DFT results

[r2SCAN] amorphous B2Ca2O5 on monolayer WSe2 (remark: a learned potential made the glass; this method failed its lab check): insulator density = 2.372 g/cm³, insulator's optical permittivity = 2.517
[r2SCAN+rVV10] tetragonal magnesium fluoride (100)/B1 magnesium oxide (100): work of separation = 0.93 J/m², shortest distance across = 1.98 Å, interface dipole = 0.44 eV
[r2SCAN+rVV10] hexagonal hafnium(0001)/h-YInO3(11-20): shortest distance across = 2.01 Å, interface dipole = 1.50 eV
[r2SCAN+rVV10 with HSE06 band edges] bixbyite thulium oxide (110) covered by indium monoselenide (0001) [P63/mmc] (remark: 4f levels left out): valence offset (film less substrate) = 0.76 eV, conduction offset (film less substrate) = -3.77 eV
[a dielectric-dependent hybrid with spin–orbit coupling] KxAg1−xTaO3 (x = 0.5)/strontium stannate heterojunction grown on SrSnO3(001) (remark: this method failed a lab check: barrier for electrons): electron barrier from the first layer into the second = -0.015 eV
[r2SCAN+rVV10] orthorhombic Ti6Ge5(010)/bixbyite gadolinium oxide (110) (remark: this method failed a lab check: work of separation): work of separation = 2.06 J/m²
[r2SCAN+rVV10] copper(111)/Sn-ended calcium stannate (010) (remark: this method failed a lab check: a work of adhesion's change between two substrates): work of separation = 1.63 J/m², work of adhesion (at most twice the metal's surface energy) = 1.63 J/m², contact angle = 97 degrees
[r2SCAN] interface between crystalline Ti3MoN4 and alumina, with 7 O/nm² at the interface (remark: a learned potential made the glass): work function of the parted electrode = 6.101 eV
[r2SCAN with HSE06 band edges] YGa/c-BN(001) contact (remark: this method failed its lab check): electron barrier = 2.84 eV, hole barrier = 2.94 eV
[r2SCAN] TaSi2 on InGaP2(001): interface energy = 1.36 J/m²
[r2SCAN+rVV10] tetragonal cadmium germanium arsenide (110)/tetragonal zinc tin arsenide (110): work of separation = 1.47 J/m², shortest distance across = 2.46 Å, interface dipole = -0.03 eV
[r2SCAN+rVV10 with HSE06 band edges] orthorhombic praseodymium scandate (101) covered by tetragonal BaZrN2(001) (remark: 4f levels left out): valence offset (film less substrate) = 2.00 eV, conduction offset (film less substrate) = -2.08 eV
[r2SCAN] palladium silicide/gallium nitride (10-10) contact: interface energy = 1.82 J/m²
[r2SCAN] HfRh on AlGaN2(000-1): interface energy = 0.62 J/m²
[r2SCAN with hybrid band edges] SixHf1−xO2 (x = 0.9)/tungsten disulfide monolayer (remark: a learned potential made the glass; this method failed its lab check): electron barrier = 2.865 eV, hole barrier = 4.177 eV
[r2SCAN] Se in place of Ge at the interface of NiGe(101) on Ge(111), 1.79×10¹⁴ per cm² (remark: the reference site may not be converged; an idealized interface; this method failed its lab check): segregation energy (from the interior of Ge) = -2.64 eV, segregation energy (from the interior of NiGe) = -1.46 eV, partition energy (inside NiGe less inside Ge) = -1.18 eV
[r2SCAN] La0.9Y0.1O1.09N0.27/4H-SiC (remark: a learned potential made the glass): insulator density = 5.736 g/cm³, insulator's optical permittivity = 4.668
[r2SCAN with HSE06 band edges] Cr on ZnO(000-1) (remark: this method failed its lab check): electron barrier = -0.40 eV, hole barrier = 2.90 eV
[r2SCAN] interface between HfRu and zirconia (remark: a learned potential made the glass; this method failed a lab check: effective work function on HfO₂): effective work function = 3.870 eV
[r2SCAN with hybrid band edges] amorphous Ti0.7Y0.3O1.85 on 4H-SiC (remark: a learned potential made the glass): hole barrier = 2.165 eV
[r2SCAN+rVV10] rhenium(0001)/β-silicon nitride-structured silicon nitride (0001) (remark: this method failed its lab check): work of separation = 3.30 J/m², work of adhesion (at most twice the metal's surface energy) = 3.30 J/m², contact angle = 88 degrees
[r2SCAN] Ta0.6Ga0.4O2.1/silicon (remark: a learned potential made the glass; this method failed its lab check): insulator density = 6.001 g/cm³, insulator's optical permittivity = 3.448
[r2SCAN+rVV10] orthorhombic nickel monosilicide (001)/monoclinic lanthanum oxyorthosilicate (10-1) (remark: this method failed a lab check: work of separation): work of separation = 1.27 J/m²
[r2SCAN+rVV10] tetragonal tin(IV) fluoride (001)/tetragonal K2MgH4(001): work of separation = 0.41 J/m², shortest distance across = 2.86 Å, interface dipole = 3.38 eV